| Formula | Space group | Case | Method | Remark | Result |
|---|---|---|---|---|---|
| V7Ru | I4/mmm | (100) surface, 6.3 Å film | vdW-DF2 | - | average DOS within approximately ±0.2 eV of the Fermi level 1.367 states/eV per atom |
| Hf2Te3(10-10) surface | R-3 | 7.9 Å thick layer | vdW-DF-cx | - | average DOS within approximately ±0.2 eV of the Fermi level 0.462 states/eV per atom |
| Co2PtSi2 | P4/mbm | (100) surface, 6.6 Å film | DFT-LDA | - | average DOS within approximately ±0.2 eV of the Fermi level 0.835 states/eV per atom; spin polarisation near the Fermi level -10.28 %; largest atomic spin magnetic moment 0.599 μ_B |
| TaMo2C | - | slab cut parallel to the (11-20) plane, slab thickness of about 8 Å, indexed in the ordered cell, Mo atoms nearest the surface replaced with Cr | hybrid DFT (HSE06) | - | average DOS within approximately ±0.2 eV of the Fermi level 0.402 states/eV per atom; spin polarisation near the Fermi level -6.44 %; largest atomic spin magnetic moment 2.732 μ_B |
| Ag3Cu2Al3 | R3m | (11-20) surface, 4.2 Å film | DFT-LDA | doubtful | average DOS within approximately ±0.2 eV of the Fermi level 0.400 states/eV per atom |
| Mg3ZnAl(110) surface | C2/m | 8.3 Å thick layer | rev-vdW-DF2 | - | average DOS within approximately ±0.2 eV of the Fermi level 0.476 states/eV per atom |
| LaPd5Ag2(100) surface | I4/mmm | 6.2 Å thick layer | AM05 | - | average DOS within approximately ±0.2 eV of the Fermi level 0.389 states/eV per atom |
| TiV2N(100) surface | P4/nmm | 4.5 Å thick layer | DFT (PBEsol) | - | average DOS within approximately ±0.2 eV of the Fermi level 0.944 states/eV per atom |
| Ti2Nb2CN3(110) surface | P4/mmm | 8.6 Å thick layer | HISS | - | average DOS within approximately ±0.2 eV of the Fermi level 0.293 states/eV per atom |
| TaPt | P4/nmm | - | HSE12s | - | average DOS within approximately ±0.2 eV of the Fermi level 0.334 states/eV per atom; ⟨vF⟩ 7.202 10⁵ m/s |
| Cu2Ni3Sn2(010) surface | Cm | 5.8 Å thick layer | DFT-LDA | - | average DOS within approximately ±0.2 eV of the Fermi level 0.598 states/eV per atom |
| HfMn2P2 | I4/mmm | - | TM | - | average DOS within approximately ±0.2 eV of the Fermi level 0.696 states/eV per atom |